Computed values

Crystal & Space group & Case & Functional & Result \\
\hline
GeTcO$_4$ & #109 & - & r2SCAN & energy of formation -1.72 eV/atom \\
Zr2P4O11F6 & C2/m & (100) surface & r²SCAN+rVV10 & ionization energy 8.14 eV \\
BaTe$_2$ & #140 & - & r2SCAN & net moment 0.00 μB/atom \\
WFe$_5$B$_2$ & #140 & - & r2SCAN & volume 11.1 Å³/atom \\